TASK on r²SCAN geometries predicts that GaAs (F-43m) with C on 1.56% of the As sites (3.4×10²⁰ cm⁻³) (periodic array of neutral dopants, at the undoped r2SCAN lattice, no spin-orbit coupling) (remark: the same calculation in HSE06 missed its lab check) has a computed change in the gap between the host-like VBM and CBM on doping of -0.109 eV. B3LYP-D4/C-PCM with 12 explicit outer waters predicts that the aqueous [RuF2(H2O)4] complex (six-coordinate octahedral, total spin 0) has a mean distance from ruthenium to the coordinated fluorine atoms of 2.136 Å, an average ruthenium–water bond length of 2.158 Å, a number of hydrogen bonds accepted from the solute by outer-shell water molecules of 8 and a number of hydrogen bonds donated to the solute by outer-shell water molecules of 8. PBEsol on HSE06 geometries gives Li on Zn's site next to a vacancy of O in InGaZnO4 (P2/m) (Ga and Zn ordered in rows, charge 0, spin 1/2, on the O site with 3 In and 1 Zn at a mean 2.12 Å, about Cs symmetry, nucleus: In with 6 O at 2.14 to 2.21 Å, 5.79 Å from the atom with the most spin) (remark: this charge is never the stable one; the isotropic part lacks core polarization) an isotropic part of the ¹¹⁵In hyperfine interaction of 87.2 MHz and an anisotropic ¹¹⁵In hyperfine interaction constant b (A∥ = a + 2b) of 0.46 MHz. r²SCAN + SOC gives YPdSi (Pmmn, #59) (r2SCAN-relaxed structure, a < c < b) a (ρ₀λ)_a, constant mean free path of 17.2 ×10⁻¹⁶ Ω m², a resistivity–mean free path product for transport along b, constant-λ approximation of 29.6 ×10⁻¹⁶ Ω m², a ρλ along the c axis at constant λ of 43.3 ×10⁻¹⁶ Ω m² and a resistivity × mean free path (constant MFP, based on direction-averaged conductivity) of 26.1 ×10⁻¹⁶ Ω m². HSE06-D3(BJ)//r²SCAN+rVV10 predicts that the reaction OH* + AcOH → OAc* + H2O (AcOH = acetic acid) on a-HfO2 slab with 6.7 surface OH per nm² (surface cell area 1.19 nm²) (remark: r2SCAN+rVV10 missed its lab check on barriers; one patch of a glass that a learned potential made) has an activation barrier relative to the adsorbed state of 0.21 eV and a saddle-point energy relative to the isolated reactants of -1.10 eV. r²SCAN+rVV10//rev-vdW-DF2 gives the elementary step c-(CH(O)CHCHCHCHCH)* → C6H6* + O* over Mo(321) (remark: not checked against measurements) a reaction energy with each species adsorbed separately of -1.66 eV. DFT-HSE06 predicts that the Σ5 (310)[001] symmetric tilt grain boundary in rutile SnO2 (remark: from thin grains and few k-points, so it can be tenths of an eV off) has a computed E_gap of 2.81 eV, a highest occupied level relative to the bulk valence band maximum of 0.01 eV and a lowest empty level relative to the bulk CBM of -0.10 eV. scalar-relativistic CCSD(T) gives an isolated pair of neutral He and Sr atoms (lowest electronic state found, classical scattering by the repulsive part of the potential, by centre-of-mass energy) (remark: not checked against measurements) a momentum transfer cross-section σmt at a collision energy of 100 eV of 1.70 Å², a momentum transfer cross-section σmt at a collision energy of 300 eV of 0.810 Å², a momentum transfer cross-section σmt at a collision energy of 1000 eV of 0.299 Å² and a momentum transfer cross-section σmt at a collision energy of 3000 eV of 0.103 Å². transition-state theory on HSE06-D3(BJ)//r²SCAN+rVV10 with a ωB97M-V cluster correction predicts that the etch step (*O)2SiF2 + CF4(g) → (*O)SiF3 + *OCF3 (CF4 breaking the Si-O back bond) on F-terminated α-quartz SiO2(0001) (9.7 F/nm²) (cell area 1.44 nm²) (remark: r2SCAN+rVV10 missed its lab check on barriers) has a common logarithm of the rate in s⁻¹ per empty site for crossing the barrier from the gas at 1 Torr and 25 °C of -66.6, a common logarithm of the rate in s⁻¹ per empty site for crossing the barrier from the gas at 1 Torr and 250 °C of -37.6, a common logarithm of the rate in s⁻¹ per empty site for crossing the barrier from the gas at 1 Torr and 600 °C of -21.9 and a log10 of the rate constant in s⁻¹ for reaction from the adsorbed state at 25 °C of -58.4. scalar-relativistic ωB97M-V predicts that an isolated pair of neutral Nb and Ru atoms (lowest electronic state found, relative to the separate atoms) (remark: not checked against measurements) has an interaction energy ΔE_int at 0.7 Å of 877.2 eV, an interaction energy ΔE_int at 0.8 Å of 519.4 eV, an interaction energy ΔE_int at 0.9 Å of 302.7 eV, an interaction energy ΔE_int at 1 Å of 176.9 eV, an interaction energy ΔE_int at 1.1 Å of 103.5 eV and an interaction energy ΔE_int at 1.2 Å of 59.69 eV. r²SCAN+rVV10 predicts that the reaction [C6H4N3]* + MoO2Cl2 → Cl* + [C6H4N3]MoO2Cl at a full inhibitor layer of benzotriazole (bound by benzotriazole + NH2* → C6H4N3* + NH3; 3.4 per nm²), less one molecule per cell, on amorphous Si3N4 with 4.3 NH2 and 4.3 NH per nm² (1.16 nm² cell) (remark: not checked against measurements; from a constrained structure, not a true saddle; its edge-sharing tetrahedra may be unusually reactive; one patch of a glass that a learned potential made; the slab has a lower form) has a saddle-point energy relative to the isolated reactants of -0.03 eV and an activation barrier relative to the adsorbed state of 1.18 eV. PBEsol ΔSCF on r²SCAN+rVV10 geometries gives an O atom (bonded to C, and to Al of the surface) of intact adsorbed acetic acid on amorphous Al2O3 surface with OH at an areal density of 7.2 nm⁻² (surface concentration Γ = 0.90 nm⁻²) (remark: not checked against measurements; one small patch, and a learned potential made the glass; the surface is metastable, as it has a lower form) an O 1s binding energy shift relative to O bonded to C in gas-phase AcOH of -0.13 eV. DFT-r2SCAN predicts that Si-substituted wurtzite Al0.75Sc0.25N (cation-site fraction 6.25%) with compensating cation vacancies (cation-site fraction 2.08%) ((0001) film, -1% biaxial strain, one Al32Sc12Si3N48 SQS) (remark: not checked against measurements) has a lattice parameter a of 3.184 Å and a lattice constant c of 5.052 Å. r²SCAN + T-matrix and Boltzmann transport gives N on O's site in bixbyite In2O3 (Ia-3) (charge +3, 2 unpaired electrons, N relaxed off the site, no free-carrier scattering, 1e20 defects/cm³) (remark: this method missed its lab check on dopants that give free carriers; the defect's scattering is probably a little low; leaves out scattering by the defect's spin or reorientation; rough, as an atom is too loosely held to be harmonic) a lattice thermal conductivity at 300 K with a boundary scattering length of 20 nm of 3.08 W m-1 K-1, a lattice thermal conductivity at 300 K with a boundary scattering length of 100 nm of 4.40 W m-1 K-1 and a lattice thermal conductivity at 300 K with a boundary scattering length of 1000 nm of 6.50 W m-1 K-1. LAK on r²SCAN geometries gives an O atom (bonded to 2 In and 2 Zn at 1.88 to 2.17 Å) in amorphous indium gallium zinc oxide with an atomic ratio of In:Ga:Zn = 1:1:2 (defect-free, melt-quenched sample 3) (remark: such values missed their lab check; a learned potential made the glass) a C_Q(¹⁷O) of -2.08 MHz. rev-vdW-DF2 gives atomic I adsorbed on Si-terminated MnP-type RhSi(011) (axes b < a < c) (remark: this method missed its lab check on binding energies) a G_ads (harmonic), 10 Pa, 200 °C of -1.58 eV, a G_ads (harmonic), 10 Pa, 300 °C of -1.38 eV and a G_ads (harmonic), 10 Pa, 400 °C of -1.17 eV. rev-vdW-DF2//r²SCAN+rVV10 predicts that the reaction Mg(tfac)2* + 2 H* (on O) → Mg vacancy holding 2 H + Mg(tfac)2(g) (tfac = trifluoroacetylacetonate) at a top Mg atom (originally bonded to 5 O) on bare MgO(100) (1.41 nm² cell) (remark: not checked against measurements; a state may be metastable; crowded by its periodic images) has an etch product desorption energy of 2.33 eV. PBEsol on HSE06 geometries predicts that a substitutional Sn atom paired with C in an interstitial position (Sn_{Si}–C_{i}) in diamond cubic silicon (charge -1, spin 1/2, about Cs symmetry, nucleus: Sn with 4 Si at 2.55 to 2.63 Å, part of the defect, 3.24 Å from the atom with the most spin) (remark: probably depends on the cell's size; the isotropic part lacks core polarization) has an isotropic component of the tin-119 hyperfine tensor of -451 MHz and an anisotropic part (A∥ − a)/2 of the ¹¹⁹Sn hyperfine interaction of 8.73 MHz. HSE06 + transition-state theory with r²SCAN prefactors gives interstitial hydrogen in amorphous indium zinc oxide (In:Zn = 1:3) (S2 (153-atom structural model)) (remark: a learned potential made the glass; the activation energy is too high, to judge by measurements) an activation energy of the defect's diffusivity at charge +1, 100 to 400 °C of 1.52 eV and a log10 of the pre-exponential factor of the diffusion coefficient in cm²/s, q = +1, from 100 to 400 °C of -0.4. harmonic transition-state theory on r²SCAN+rVV10//rev-vdW-DF2 predicts that cyclo[CH(O)CHCH2CHCHCH]* + O* → cyclo[CH(O)CHCHCHCHCH]* + OH* on Ir(111) (remark: the same calculation in rev-vdW-DF2 missed its lab check on barriers) has a log10 of the site-normalized forward rate constant in s⁻¹ at unit coverages, 200 °C of -3.0, a log10 of the site-normalized forward rate constant in s⁻¹ at unit coverages, 300 °C of -0.1, a log10 of the site-normalized forward rate constant in s⁻¹ at unit coverages, 400 °C of 2.0 and a lg(k_rev/s⁻¹) at 300 °C, site-normalised, unit coverages of -1.2. ωB97M-V without VV10//ωB97X-D3(BJ) gives gaseous MgS (name: magnesium monosulfide) a μ_tot of 8.09 D. PBE0-D3(BJ) on r²SCAN+rVV10 geometries gives phosphosilicate glass with one P to eight Si (modelled as Si32P4O74) (over 5 cells of 110 atoms) (remark: the glass is a bond-switching model) a computed median zone-centre band gap, inclusive of band-tail states of 7.79 eV. r²SCAN-D4//ωB97X-D3(BJ) predicts that the reaction Co(O)H(g) + e⁻ → CoO⁺(g) + H(g) + 2e⁻ (remark: not checked against measurements) has a thermodynamic energy threshold E_thr at 0 K of 11.19 eV. DD-RSH-CAM gives Al substituting for W (Al_{W}) in 2H-tungsten disulfide (P6_3/mmc, #194) (remark: a lower state may be missing; this method missed its lab check) an acceptor ionization energy (-1/0) of 0.35 eV, a (-1/0) level's depth below the conduction band minimum of 1.27 eV, a (-2/-1) level relative to the valence band maximum of 0.96 eV and a (-2/-1) level's depth below the conduction band minimum of 0.66 eV.